Computed values

Cs₂Se (Fdd2, orthorhombic) | HSE | calculated minimum direct band gap 3.06 eV | calculated band gap in the presence of spin-orbit coupling 2.73 eV